Simulation summary

Crystal; Symmetry; Case; Method; Substitution energy [eV]
HfZn₃Ga₃; R3̄m; Sn_Ga defect, site fraction 1/12; PBEsol; 0.26